DFT results

| formula | case | functional | remark | r_min at 30 eV [Å] |
|---|---|---|---|---|
| an isolated pair of neutral Mo and Sn atoms | lowest electronic state found, head-on collision, by centre-of-mass energy | scalar-relativistic CCSD(T) | not checked against measurements; less sure, as one determinant describes the pair poorly | 1.514 |